Compound, Space group, Method, Result
scandium selenite, P63/m, r2SCAN shifted to the HSE06 gap, refractive index at long wavelengths 1.79; electronic permittivity 3.21; refractive index at 589 nm 1.82; birefringence at long wavelengths 0.082; birefringence at 589 nm 0.086; Abbe number 38
AlFeO3, Pnma, r2SCAN+U shifted to the HSE06 gap, refractive index at long wavelengths 2.12; electronic permittivity 4.49; refractive index at 589 nm 2.20; birefringence at long wavelengths 0.084; birefringence at 589 nm 0.098; Abbe number 17
C17H12N2O, P-1, r2SCAN+rVV10 shifted to the HSE06 gap, refractive index at long wavelengths 1.89; electronic permittivity 3.57; refractive index at 589 nm 2.05; birefringence at long wavelengths 0.564; birefringence at 589 nm 0.865; onset of direct absorption at 1 per μm 2.65 eV
Mg2N4NbSc, P2/m, r2SCAN shifted to the HSE06 gap, refractive index at long wavelengths 2.90; electronic permittivity 8.41; refractive index at 589 nm 3.24; birefringence at long wavelengths 0.320; birefringence at 589 nm 0.432; onset of direct absorption at 1 per μm 1.62 eV
CsVF5, C2/c, r2SCAN+U shifted to the HSE06 gap, refractive index at long wavelengths 1.53; electronic permittivity 2.34; refractive index at 589 nm 1.55; birefringence at long wavelengths 0.053; birefringence at 589 nm 0.041; Abbe number 26
AgBr4HgNa, Imma, r2SCAN+rVV10 shifted to the HSE06 gap, refractive index at long wavelengths 2.06; electronic permittivity 4.26; refractive index at 589 nm 2.24; birefringence at long wavelengths 0.087; birefringence at 589 nm 0.148; onset of direct absorption at 1 per μm 2.38 eV
O6Sc2W, P42/mnm, r2SCAN shifted to the HSE06 gap, refractive index at long wavelengths 2.20; electronic permittivity 4.83; refractive index at 589 nm 2.27; birefringence at long wavelengths 0.087; birefringence at 589 nm 0.088; Abbe number 22
C13H22O2, Cc, r2SCAN+rVV10 shifted to the HSE06 gap, refractive index at long wavelengths 1.65; electronic permittivity 2.72; refractive index at 589 nm 1.67; birefringence at long wavelengths 0.091; birefringence at 589 nm 0.108; Abbe number 39
CaCs2Nb2O7, I4/mmm, r2SCAN shifted to the HSE06 gap, refractive index at long wavelengths 2.05; electronic permittivity 4.20; refractive index at 589 nm 2.11; birefringence at long wavelengths 0.056; birefringence at 589 nm 0.054; Abbe number 24
CaCoO7P2, P21/c, r2SCAN+U shifted to the HSE06 gap, refractive index at long wavelengths 1.66; electronic permittivity 2.76; refractive index at 589 nm 1.68; birefringence at long wavelengths 0.012; birefringence at 589 nm 0.013; Abbe number 67
BaCa2MgO8Si2, P-3m1, r2SCAN shifted to the HSE06 gap, refractive index at long wavelengths 1.75; electronic permittivity 3.06; refractive index at 589 nm 1.77; birefringence at long wavelengths 0.044; birefringence at 589 nm 0.045; Abbe number 58
Li2MgSi, P-43m, r2SCAN shifted to the HSE06 gap, refractive index at long wavelengths 3.84; electronic permittivity 14.7; refractive index at 589 nm 5.02; onset of direct absorption at 1 per μm 0.67 eV; calculated onset above band gap 0.18 eV; onset of direct absorption at 10 per μm 2.52 eV
LiS8Tl3U3, R-3m, r2SCAN+rVV10 shifted to the HSE06 gap, refractive index at long wavelengths 2.58; electronic permittivity 6.66; refractive index at 589 nm 3.07; birefringence at long wavelengths 0.293; birefringence at 589 nm 0.819; onset of direct absorption at 1 per μm 2.29 eV
Li6NbO6Tl, R-3m, r2SCAN shifted to the HSE06 gap + SOC, refractive index at long wavelengths 2.12; electronic permittivity 4.48; refractive index at 589 nm 2.19; birefringence at long wavelengths 0.064; birefringence at 589 nm 0.077; Abbe number 20
AlHS, Pnnm, r2SCAN+rVV10 shifted to the HSE06 gap, refractive index at long wavelengths 2.03; electronic permittivity 4.13; refractive index at 589 nm 2.09; birefringence at long wavelengths 0.067; birefringence at 589 nm 0.071; Abbe number 27
Sm6TcO12, R-3, r2SCAN shifted to the HSE06 gap, refractive index at long wavelengths 2.19; electronic permittivity 4.79; refractive index at 589 nm 2.27; birefringence at long wavelengths 0.059; birefringence at 589 nm 0.050; onset of direct absorption at 1 per μm 1.69 eV